Lu$_6$O$_{24}$SiV$_5$ (space group I$\bar{4}$m2, No. 119) by r²SCAN+U -> volume per atom 12.6 Å³ per atom